DFT results

PBEsol ΔSCF on r²SCAN+rVV10 geometries predicts that a surface Ti atom (bonded to 3 O, and to O of the adsorbate; 0.6 Å above the adsorbate-free surface's top heavy atom) beside reacted O3 (split into O (on Ti) and O2 (on Ti)) on TiN(111), with a full layer of O in the places of the next N, and H on one O in three (coverage 1.08 per nm²) (remark: its lab check passed, but had no case like this; an idealized termination; its calibration, in a metal, may not carry over; other products may be lower) has a Ti 2p3/2 core-level binding energy (CLBE, Fermi-level reference, aligned to one measured peak) of 455.97 eV. r²SCAN-D4//ωB97X-D3(BJ) gives the addition reaction Nb((CH3)3CN)(N(CH3)2)3(g) + SiH4(g) → Nb((CH3)3CNH)(N(CH3)2)3(SiH3)(g) (remark: not checked against measurements) a ΔrH(298 K) of 28.3 kJ mol⁻¹. DFT-PBEsol predicts that wurtzite ZnO doped with In (12.5% of cation sites), charge-compensated by cation vacancies (6.25% of cation sites) (relaxed lattice parameters and positions (zero stress), one Zn39In6O48 SQS, no configurational averaging) (remark: the same calculation in r2SCAN+rVV10 missed its lab check; the gap is narrow, which makes responses unsure) has a high-frequency relative permittivity ε∞ perpendicular to c of 5.45 and an ε∞ parallel to c of 5.40. optB88-vdW//r²SCAN+rVV10 gives the reaction SiMe(NMe2)3 → SiMe(NMe2)2* + NMe2* (SiMe(NMe2)3 = tris(dimethylamino)(methyl)silane) on bare W(110) (1.13 nm² cell) (remark: r2SCAN+rVV10 missed its lab check on barriers) an activation energy from the adsorbed state of 0.11 eV and a ΔE‡ relative to the separated reactants of -1.43 eV. DFT (r2SCAN) predicts that an O atom (bonded to 3 Ga; 3.96 Å from the defect) at an O vacancy holding one H (charge -1; as H on metal; the missing O was bonded to 3 Ga; nearest metals Ga at 1.9 Å, Ga at 1.9 Å, Ga at 2.3 Å, Zn at 3.2 Å and Ga at 3.3 Å) in amorphous Ga-Zn oxide (Ga:Zn = 2:1) (remark: not checked against measurements; a learned potential made the glass; metals trap two of the electrons, and in HSE06 such forms are almost never as stable as charge +1; without the cell's charged background, about 0.2 eV higher per unit of positive charge; with the core hole its sign may differ) has an initial-state O 1s core-level binding energy shift relative to the O average in the defect-free film of 0.94 eV and an O 1s binding energy shift in the initial-state approximation, relative to the same atom without the defect of 0.52 eV. hybrid DFT (HSE06) predicts that an O vacancy with added F near the interface of amorphous Al2O3 on amorphous InGaZn4O7 (0.2 Å into the amorphous Al2O3 from interface 1) (remark: one site in one model; a nearby site is lower; a lower state of another sort isn't counted; a lower structure may be missing; not checked against measurements) has a F binding energy with EF at the valence band edge of a-InGaZn4O7 (free-atom reference, positive = bound) of 3.13 eV, an energy gain on capture of a free F atom (positive if bound), Fermi level at the centre of the a-InGaZn4O7 gap of 4.37 eV and a binding energy with respect to atomic F (positive = exothermic binding) at EF = EC of amorphous InGaZn4O7 of 5.60 eV. r²SCAN-D4//ωB97X-D3(BJ) predicts that the gas-phase dissociation MeNO2 → NO2 + CH3 (parent molecule: nitromethane) (remark: not checked against measurements) has a bond dissociation energy (BDE) at 0 K of 2.24 eV. a collision-limit estimate on r²SCAN-D4//PBE0-D3(BJ) gives the gas-phase reaction [Mg(NMe2)2]2 → 2 Mg(NMe2)2 (remark: not checked against measurements) an upper bound on log10(k∞/s⁻¹) at 200 °C of -9.0, an upper bound on log10(k∞/s⁻¹) at 300 °C of -4.1 and an upper bound on log10(k∞/s⁻¹) at 400 °C of -0.6.